DFT results

formula & symmetry & method & theoretical band gap [eV] \\
\hline
ordered ZnS0.4Te0.6 & Imm2 & PBEsol+D3(BJ) & 0.73 \\